First-principles data

ωB97X-D3(BJ) gives gaseous AlBr3(NCMe)⁺ (doublet, cation of: (acetonitrile)tribromoaluminium) a largest Br-Al-N angle of 111 degrees.